Crystal, Case, Functional, Remark, Result
α-quartz SiO2(0001) with 9.7 geminal silanols per nm², "etch step (*O)SiF3 + Cl2(g) → *OCl + SiClF3(g) (Cl2 breaking the last Si-O back bond; once the site has reacted with 1 HF), 1.44 nm² cell", transition-state theory on HSE06-D3(BJ)//r²SCAN+rVV10 with a CCSD(T) cluster correction, r2SCAN+rVV10 missed its lab check on barriers; a lower path may exist, decadic logarithm of the barrier-crossing frequency per vacant site in s⁻¹ from the gas at 1 Torr and 25 °C -56.3; decadic logarithm of the barrier-crossing frequency per vacant site in s⁻¹ from the gas at 1 Torr and 250 °C -31.4; decadic logarithm of the barrier-crossing frequency per vacant site in s⁻¹ from the gas at 1 Torr and 600 °C -18.0; log10 of the elementary-step rate constant in s⁻¹ from the adsorbed state at T = 25 °C -49.4; log10 of the elementary-step rate constant in s⁻¹ from the adsorbed state at T = 250 °C -23.5
Si0.5Ge0.5(100)-2×1 capped with one H per dimer atom, "etch step (*Si)SiF3 + HF(g) → *SiH + SiF4(g) (HF breaking the last Si-Si back bond; once the site has reacted with 2 HF), Si site, starting bond distances to F/F/F/Si = 1.58/1.59/1.59/2.33 Å, 1.22 nm² cell", transition-state theory on RPBE//r²SCAN+rVV10, r2SCAN+rVV10 missed its lab check on barriers; one random arrangement of the alloy, "common logarithm of the reaction frequency per free site in s⁻¹ at 25 °C, gas supplied at 1 Torr -23.2; common logarithm of the reaction frequency per free site in s⁻¹ at 250 °C, gas supplied at 1 Torr -12.2; common logarithm of the reaction frequency per free site in s⁻¹ at 600 °C, gas supplied at 1 Torr -6.2"
Si(111) with a monolayer of F (one on each outermost Si atom), "etch step (*Si)SiF3 + HCl(g) → *SiH + SiClF3(g) (HCl breaking the last Si-Si back bond; once the site has reacted with 2 F2), lateral cell size: 1.15 nm²", transition-state theory on r²SCAN+rVV10, this method missed its lab check on barriers; a lower path may exist; an adsorbed atom starts beneath the surface; other bonds change too, decadic logarithm of the barrier-crossing frequency per vacant site in s⁻¹ from the gas at 1 Torr and 25 °C -21.5; decadic logarithm of the barrier-crossing frequency per vacant site in s⁻¹ from the gas at 1 Torr and 250 °C -11.1; decadic logarithm of the barrier-crossing frequency per vacant site in s⁻¹ from the gas at 1 Torr and 600 °C -5.4; log10 of the elementary-step rate constant in s⁻¹ from the adsorbed state at T = 25 °C -14.0